First-principles data

| Compound | Case | Functional | Remark | Result |
|---|---|---|---|---|
| amorphous In-Ga-O with In:Ga = 3:1 | In atom (bonded to 6 O at 2.07 to 2.36 Å), defect-free quenched configuration #8 | HSE06 on r2SCAN geometries | such values missed their lab check, which had only other elements; a learned potential made the glass | nuclear quadrupole interaction constant C_Q(¹¹⁵In) 263 MHz |
| amorphous In-Zn-O with In:Zn = 2:1 | In atom (bonded to 5 O; 3.01 Å from the defect) at interstitial H (charge -1; as a hydroxyl; nearest metals Zn at 2.5 Å, Zn at 2.7 Å, In at 2.7 Å, In at 3.0 Å and In at 3.0 Å) | HSE06 on r2SCAN geometries | such values missed their lab check, which had only other elements; a learned potential made the glass; the structure isn't a minimum in HSE06; it may ionize in a larger cell; metals trap two of the electrons, and in HSE06 such forms are almost never as stable as charge +1; includes a lasting rearrangement of the glass; the sign means little, as η is near 1 | nuclear quadrupole interaction constant C_Q(¹¹⁵In) 176 MHz |
| amorphous In-Ga-Zn oxide (In:Ga:Zn = 3:1:1) | In atom (bonded to 4 O; to 5 O without the defect; 2.31 Å from the defect) at an O vacancy (charge +2; the missing O was bonded to 3 In and 1 Zn; nearest metals Zn at 2.1 Å, In at 2.3 Å, In at 2.4 Å, In at 2.6 Å and Ga at 3.8 Å) | HSE06 on r2SCAN geometries | such values missed their lab check, which had only other elements; a learned potential made the glass | nuclear quadrupole interaction constant C_Q(¹¹⁵In) -224 MHz |
| amorphous In-Ga-Zn oxide (In:Ga:Zn = 3:2:1) | In atom (bonded to 6 O; 3.11 Å from the defect) at interstitial H (charge -1; as a hydroxyl; nearest metals Ga at 2.4 Å, In at 2.7 Å, Ga at 2.8 Å, Ga at 3.0 Å and Ga at 3.0 Å) | LAK on r2SCAN geometries | such values missed their lab check, which had only other elements; a learned potential made the glass; metals trap two of the electrons, and in HSE06 such forms are almost never as stable as charge +1 | nuclear quadrupole interaction constant C_Q(¹¹⁵In) 222 MHz |
| amorphous In-Zn-O with In:Zn = 5:1 | In atom (bonded to 5 O; 2.65 Å from the defect) at interstitial H (charge -1; as a hydroxyl; nearest metals Zn at 2.2 Å, In at 2.4 Å, In at 2.5 Å, In at 2.7 Å and In at 3.1 Å) | LAK on r2SCAN geometries | such values missed their lab check, which had only other elements; a learned potential made the glass; the structure isn't a minimum in HSE06; it may ionize in a larger cell; metals trap two of the electrons, and in HSE06 such forms are almost never as stable as charge +1; includes a lasting rearrangement of the glass | nuclear quadrupole interaction constant C_Q(¹¹⁵In) 209 MHz |
| amorphous In-Ga oxide (In:Ga = 2:1) | In atom (neighbours O at 2.10, 2.11, 2.17, 2.27 and 2.35 Å; H at 1.89 Å; nearest metal Ga at 3.16 Å; 1.89 Å from the defect) at an O vacancy holding one H (charge +1; as H on metal; the missing O was bonded to 3 In and 1 Ga; nearest metals In at 2.2 Å, In at 2.2 Å, In at 2.2 Å, Ga at 2.3 Å and Ga at 4.0 Å) | LAK on r2SCAN geometries | such values missed their lab check, which had only other elements; a learned potential made the glass; the sign means little, as η is near 1 | nuclear quadrupole interaction constant C_Q(¹¹⁵In) -174 MHz; quadrupolar asymmetry parameter ηQ 0.88 |